Calculated properties

Compound & Space group & Case & Functional & Remark & Result \\
\hline
rhombohedral Sr$_{7}$Zr(BO$_{3}$)$_{6}$ & No. 148 & O monovacancy, site 18f at 0.01 0.74 0.8 & HSE & - & (2+/+) CTL above the VBM 3.17 eV; (2+/+) CTL below the CBM 2.70 eV; (+/0) CTL above the VBM 3.41 eV; (+/0) CTL below the CBM 2.45 eV; (0/-) CTL above the VBM 5.42 eV; (0/-) CTL below the CBM 0.44 eV \\
Ta2Pd3Se8 & Pbam & Er on Pd's site, site 4g at 0.14 0.28 0 & DD-RSH-CAM & 4f levels left out & (+/0) CTL above the VBM 0.78 eV; (+/0) CTL below the CBM 0.47 eV \\
anhydrite (CaSO$_{4}$) & No. 63 & Mg incorporated on the Ca sublattice & DD-RSH-CAM & - & (+/0) CTL above the VBM 1.89 eV; (+/0) CTL below the CBM 8.94 eV; (0/2-) CTL above the VBM 8.62 eV; (0/2-) CTL below the CBM 2.21 eV \\
beta-Ca$_{2}$SiO$_{4}$ & No. 14 & native Ca interstitial & HSE & further charges may be stable & (2+/0) CTL above the VBM 5.33 eV; (2+/0) CTL below the CBM 1.31 eV \\
orthorhombic CaGeO$_{3}$ perovskite & - & Cl incorporated on the O sublattice, site 4c at 0.49 0.25 0.57 & r²SCAN with HSE06 band edges & - & (+/0) CTL above the VBM 3.86 eV; (+/0) CTL below the CBM 0.02 eV \\
WO3 & P21/c & Gd on W's site & HSE & 4f levels left out & (-/3-) CTL above the VBM 1.61 eV; (-/3-) CTL below the CBM 1.46 eV \\
trigonal Sr$_{3}$Ga$_{3}$SbSi$_{2}$O$_{14}$ & No. 150 & Ge incorporated on the Sb sublattice & HSE & further charges may be stable & (0/-) CTL above the VBM 1.31 eV; (0/-) CTL below the CBM 4.20 eV \\
laurionite-type Pb(OH)I & - & Pb monovacancy & DD-RSH-CAM & - & (2+/0) CTL above the VBM 0.76 eV; (2+/0) CTL below the CBM 3.47 eV; (0/2-) CTL above the VBM 1.05 eV; (0/2-) CTL below the CBM 3.18 eV \\